Crystal	Space group	System	Functional	Result	expt.
ZrRu$_3$C	Pm$\bar{3}$m	at 4 GPa	PET-OMat-S (machine-learned potential)	softest optical mode frequency at q = 0 (negative if unstable) 161.4 cm⁻¹	-
Pt$_8$In$_2$Se	P4/mmm	-	PET-OMat-S (machine-learned potential)	softest optical mode frequency at q = 0 (negative if unstable) 39.82 cm⁻¹	-
zircon-type ZrSiO$_4$	-	-4.5% uniaxial strain along [110]	r2SCAN meta-GGA	softest optical mode frequency at q = 0 (negative if unstable) 126.0 cm⁻¹; average high-frequency dielectric constant 3.890; orientationally averaged refractive index in the long-wavelength limit 1.972	unstrained ZrSiO4 (zircon, I41/amd): electronic permittivity = 3.84 (above 10^12 Hz), refractive index = 1.925 (at 589 nm)
L12 PtNi$_3$	-	on the lattice of PtCu3	SevenNet-0 (machine-learned potential)	softest optical mode frequency at q = 0 (negative if unstable) 107.3 cm⁻¹	-
ordered Hf$_{0.5}$Zr$_{0.5}$Se$_2$	I$\bar{4}$m2	-3% uniaxial strain along [001]	DFT (PBE)	softest optical mode frequency at q = 0 (negative if unstable) -38.94 cm⁻¹	-
InSrLi3Te4	P-43m	-	DFT (PBE)	softest optical mode frequency at q = 0 (negative if unstable) 44.81 cm⁻¹; refractive index difference n$_e$ − n$_o$ 0.000	-
Mg$_2$ZrTiO$_6$	I4mm	-	r2SCAN meta-GGA	softest optical mode frequency at q = 0 (negative if unstable) -155.1 cm⁻¹	-
CdHgSSe	P3m1	-	Stillinger-Weber (force field)	softest optical mode frequency at q = 0 (negative if unstable) 41.30 cm⁻¹	-
CsCl-type LiHg	Pm-3m	-0.75% uniaxial strain along [110]	DFT (PBEsol)	softest optical mode frequency at q = 0 (negative if unstable) 278.5 cm⁻¹	-
B3N2As	P-6m2	-	rev-vdW-DF2	softest optical mode frequency at q = 0 (negative if unstable) -435.5 cm⁻¹	-
PtS2	P-3m1	+2% biaxial strain in the (0001) plane, other dimensions held	PBE+D3(BJ)	softest optical mode frequency at q = 0 (negative if unstable) 284.0 cm⁻¹	-
BaNaAgSnSe$_4$	C2	-	DFT (PBE)	softest optical mode frequency at q = 0 (negative if unstable) 30.09 cm⁻¹	-